DFT results

According to HSEsol, a V<sub>Ba</sub><sup>0</sup> center (8-fold site) in Ba<sub>3</sub>CaMg<sub>2</sub> (P4/mmm) (calculated in a cell of 24 atoms) has a density of electronic states g(E) within roughly 0.4 eV on either side of the Fermi level of 1.023 states/eV per atom.
At the r2SCAN+SOC level, a Ru<sub>i</sub><sup>0</sup> center in La<sub>9</sub>Ru<sub>4</sub>In<sub>5</sub> (I4/mmm) (calculated in a cell of 36 atoms) shows a density of electronic states g(E) within roughly 0.4 eV on either side of the Fermi level of 0.657 states/eV per atom.
At the r2SCAN meta-GGA level, an I<sub>S</sub> center in famatinite (Cu<sub>3</sub>SbS<sub>4</sub>) (1 out of 16) shows a density of electronic states g(E) within roughly 0.4 eV on either side of the Fermi level of 0.299 states/eV per atom.
At the HSE06 hybrid DFT level, a Cu<sub>Pd</sub> center (12-fold site) in La<sub>3</sub>Pd<sub>5</sub>Si (C2/m) (1 out of 20) shows a density of electronic states g(E) within roughly 0.4 eV on either side of the Fermi level of 0.395 states/eV per atom.
At the GGA-PBEsol level, NbMnNiAl (F-43m) shows a density of electronic states g(E) within roughly 0.4 eV on either side of the Fermi level of 0.833 states/eV per atom.
According to r2SCAN+rVV10, a Ge<sub>Nb</sub><sup>0</sup> center (site 1 of 2) in Nb<sub>4</sub>GeSe<sub>8</sub> (P-1) (calculated in a cell of 26 atoms) has a density of electronic states g(E) within roughly 0.4 eV on either side of the Fermi level of 0.394 states/eV per atom.
At the rSCAN level, a neutral Rh vacancy in YSc2RhAl3Si2 (Amm2) (36-atom cell) shows a density of electronic states g(E) within roughly 0.4 eV on either side of the Fermi level of 0.370 states/eV per atom.
According to GGA-PBEsol, Cd substituting for In in Y3Rh2AuIn3 (P-62m) (16.7% Cd) has a density of electronic states g(E) within roughly 0.4 eV on either side of the Fermi level of 0.600 states/eV per atom.